{"formula": "barium strontium sulfide BaSr3S4", "sg": "Cmmm", "xc": "WC", "remark": "doubtful: it includes the strain energy of another functional's geometry", "ΔEf [eV per atom]": -2.2}
{"formula": "Cd2 Mg1 S2 Te1", "sg": "P3m1", "case": "+4.5% biaxial strain in the (0001) plane, other dimensions held", "xc": "DFT (r2SCAN)", "total energy per atom referenced to zero strain [meV/atom]": 36.85, "half-trace of the in-plane stress tensor (compression negative) [GPa]": 4.311}
{"formula": "V-Co compound V2Co3", "sg": "I4/mmm", "case": "at 4 GPa", "xc": "DFT (r2SCAN)", "volumetric change [%]": -1.767}
{"formula": "lanthanum silver silicide LaAg2Si2", "sg": "Fmmm", "xc": "PBEsol+SOC", "average DOS within approximately ±0.4 eV of the Fermi level [states/eV per atom]": 0.275}